First-principles data

When few-layer MoS2 (N = 6) with AbA BcB AbA CaC BcB CaC stacking (atomic planes listed from the bottom, A/B/C for anions and a/b/c for cations) is calculated with rev-vdW-DF2 with spin-orbit coupling (remark: not checked against measurements), the share of the CBM partial charge density in layer 5 from the bottom is 42 % and the share of the CBM partial charge density in layer 6 from the bottom is 14 %.
When a 6-layer stack of WS2 in AbA CaC AbA CaC AbA BcB stacking (sites lettered from the bottom, anions in capitals) is calculated with r²SCAN+rVV10 (remark: not checked against measurements), the share of the CBM partial charge density in layer 5 from the bottom is 14 % and the share of the CBM partial charge density in layer 6 from the bottom is 3 %.